defect chalcopyrite Ga₂ZnTe₄ | LDA | average electron effective mass: 0.33 m_e
AuHgH3 [Pm-3m] | PET-MAD-S 1.6 (machine-learned potential) (remark: without LO-TO splitting) | top zone-centre optical mode: 1099 1/cm